Simulation summary

ZB gallium arsenide, N_As–Se_As pair, charge 0, spin 1/2, about Cs symmetry, nucleus: N with 4 Ga at 2.04 to 2.07 Å, part of the defect, 2.04 Å from the atom with the most spin | DD-PBE0 on HSE06 geometries (remark: this charge is never the stable one; the cell is far too small for this state) | isotropic hyperfine parameter A_iso of ¹⁴N: 125 MHz | ¹⁴N anisotropic hyperfine constant b (A∥ = a + 2b): 0.40 MHz | ¹⁴N quadrupole coupling constant e²qQ/h: -0.15 MHz | net unpaired spin inside the atomic Voronoi polyhedron: 0.059 electrons
niobium trialuminide in I4/mmm, tetragonal, Sb_Nb | RPBE on r²SCAN geometries (remark: not checked against measurements) | heat of solution of antimony (references: bulk Sb and bulk Nb): 4.85 eV
CH2CH2I on the (0001) surface of ruthenium precovered with 11.8 fluorine atoms per nm², lateral cell area: 1.02 nm² | r²SCAN+rVV10//rev-vdW-DF2 (remark: the same calculation in rev-vdW-DF2 missed its lab check on clean surfaces) | reaction energy to form it from the gases CH4, HI and H2: 1.58 eV
adsorbed Ag 5-mer on clean rutile-type TiO2(110), most stable configuration found, no reaction with the surface | rev-vdW-DF2 (remark: the same calculation in r2SCAN+rVV10 missed its lab check; depends on the slab's thickness) | energy per atom to break the cluster up completely into isolated adatoms on the surface: 1.03 eV | reaction energy for cluster(N) → cluster(N−1) + isolated adatom, all adsorbed: 1.72 eV | energy per metal atom referenced to the bulk phase of the metal: 0.92 eV | average binding energy per atom of the supported cluster, free-atom reference (positive = bound): 1.85 eV | energy cost of dividing into two surface-bound clusters with 3 and 2 atoms: 0.93 eV